Computed values

[HSE06] Y3AsS2 in #164, (11-20) face, film thickness 5.9 Å: near-Fermi-level density of states (DOS, window half-width ≈ 0.2 eV) = 0.280 states/eV per atom
[r2SCAN] Ti3Ta2Ru4Co in #99, (110) face, film thickness 4.3 Å: near-Fermi-level density of states (DOS, window half-width ≈ 0.2 eV) = 0.778 states/eV per atom
[optB88-vdW] RuIr4 in #87, (110) face, film thickness 12.8 Å: near-Fermi-level density of states (DOS, window half-width ≈ 0.2 eV) = 1.103 states/eV per atom
[LDA] MgCoAs in Pnma, (110) surface, 10.1 Å film: near-Fermi-level density of states (DOS, window half-width ≈ 0.2 eV) = 0.706 states/eV per atom, spin polarization P close to the Fermi level = -16.78 %, maximum atom-resolved spin moment = 0.991 Bohr magnetons
[r2SCAN] Ti2In2N in R-3m, (10-11) surface, 10.8 Å film: near-Fermi-level density of states (DOS, window half-width ≈ 0.2 eV) = 0.631 states/eV per atom
[r2SCAN] WRhPt in #44, (010) face, film thickness 9.7 Å: near-Fermi-level density of states (DOS, window half-width ≈ 0.2 eV) = 0.996 states/eV per atom
[r2SCAN] BaAuAgGe2 in #119, (100) face, film thickness 6.9 Å: near-Fermi-level density of states (DOS, window half-width ≈ 0.2 eV) = 0.505 states/eV per atom
[HSE06] Ti2AlC in #160: near-Fermi-level density of states (DOS, window half-width ≈ 0.2 eV) = 0.249 states/eV per atom, mean Fermi speed = 5.511 10⁵ m/s
[WC] V5Al3 in #119, (100) face, film thickness 3.7 Å: near-Fermi-level density of states (DOS, window half-width ≈ 0.2 eV) = 1.061 states/eV per atom
[LDA] Zr2GaC in #166, (11-20) face, film thickness 9.9 Å: near-Fermi-level density of states (DOS, window half-width ≈ 0.2 eV) = 0.663 states/eV per atom
[PBEsol] Pd5Au7 in #12, (100) face, film thickness 19.3 Å: near-Fermi-level density of states (DOS, window half-width ≈ 0.2 eV) = 0.575 states/eV per atom
[r2SCAN] Pd6Sn2Si in #189: near-Fermi-level density of states (DOS, window half-width ≈ 0.2 eV) = 0.228 states/eV per atom
[r2SCAN] CoAl (cobalt monoaluminide) in #156, (11-20) face, film thickness 5.3 Å (remark: doubtful): near-Fermi-level density of states (DOS, window half-width ≈ 0.2 eV) = 0.457 states/eV per atom, spin polarization P close to the Fermi level = -36.57 %
[HSEsol] AuSn2Sb in #160, (11-20) face, film thickness 4.1 Å: near-Fermi-level density of states (DOS, window half-width ≈ 0.2 eV) = 0.347 states/eV per atom
[HSE06] InSn2 in #139, (001) face, film thickness 22.1 Å: near-Fermi-level density of states (DOS, window half-width ≈ 0.2 eV) = 0.387 states/eV per atom
[SG4] CaMg3Cu3 in #176, (0001) face, film thickness 8.4 Å (remark: doubtful): near-Fermi-level density of states (DOS, window half-width ≈ 0.2 eV) = 0.443 states/eV per atom